We ran vdW-DF2 on a 2D form of ZrSe5 [Cmcm] (1 layer) and found that its calculated energy band gap is 0.00 eV.
When the (1 1 0) surface of Sc4Rh5In [P4/mmm] (4.5 Å film) is calculated with DFT-PBEsol, the calculated energy band gap is 0.00 eV.
We ran DFT (LDA) on Ni2CuAgSn2 [Amm2] and found that its calculated energy band gap is 0.00 eV.
When GeScBiTe4 [I-4m2] is calculated with hybrid DFT (HSE06), the calculated energy band gap is 0.00 eV.
We ran hybrid DFT (HSE06) on the (10-10) surface of IrAl6Si2 [P-62m] (5.8 Å film) and found that its calculated energy band gap is 0.00 eV.
When MnPd [P4/mmm] is calculated with DFT-PBEsol (remark: not the ground state), the calculated energy band gap is 0.00 eV.
We ran hybrid DFT (HSE06) on the (1 1 0) surface of Ir3Ni [Pmmm] (8.7 Å film) and found that its calculated energy band gap is 0.00 eV.
We ran hybrid DFT (HSE06) on the (0 1 0) surface of ordered Cd0.2Hg0.8S0.4Se0.6 [Imm2] (8.5 Å film) and found that its calculated energy band gap is 1.45 eV.
We ran HSE12 on the (1 1 0) surface of BaSr4Ca8 [C2/m] (5.2 Å film) and found that its calculated energy band gap is 0.00 eV.
We ran hybrid DFT (HSE06) on the (11-20) surface of ordered Hg0.4Zn0.6Se0.2Te0.8 [R3m] (8.7 Å film) and found that its calculated energy band gap is 1.84 eV.
We ran HISS+SOC on the (1 1 0) surface of BaPdO3 [C2/m] (9.7 Å film) and found that its calculated energy band gap is 4.06 eV.
When the (1 0 0) surface of MnFe2Ga [Immm] (8.8 Å film) is calculated with hybrid DFT (HSE06), the calculated energy band gap is 0.00 eV.
When AgCdPS4 [C2] is calculated with hybrid DFT (HSE06), the calculated energy band gap is 3.11 eV.
When Fe2Co3Ir7 [Cmmm] is calculated with hybrid DFT (HSE06), the calculated energy band gap is 0.00 eV.
We ran N12-SX on the (1 1 0) surface of MgVO3 [Cmcm] (18.6 Å film) and found that its calculated energy band gap is 3.28 eV.
We ran hybrid DFT (HSE06) on Sr3RuO5 [Immm] and found that its calculated energy band gap is 0.00 eV.
We ran HISS on TaW [Fd-3m] and found that its calculated energy band gap is 0.00 eV.
We ran HISS on In2Te3 [C2/m] and found that its calculated energy band gap is 1.57 eV. In the lab, In2Te3 (F-43m) shows a band gap of 1.0 eV (298 K).
When the (11-20) surface of ordered Mg0.4Zn0.6S0.6Te0.4 [R3m] (4.1 Å film) is calculated with hybrid DFT (HSE06), the calculated energy band gap is 3.90 eV.
When the (0 1 0) surface of InAl2P2As [Cm] (6.0 Å film) is calculated with HSEsol, the calculated energy band gap is 1.14 eV.
We ran hybrid DFT (HSE06) on the (11-20) surface of Nb2CuC [P63/mmc] (4.7 Å film) and found that its calculated energy band gap is 0.00 eV.
We ran evGW0@PBEsol on Au2SiO3 [Cc] and found that its calculated energy band gap is 2.42 eV.
We ran TM on a 2D form of HfTaSSe3 [Pm] (1 layer) and found that its calculated energy band gap is 0.00 eV.
We ran vdW-DF2 on the (1 0 0) surface of Ca4BiTe2I [I4/mmm] (15.8 Å film) and found that its calculated energy band gap is 1.18 eV.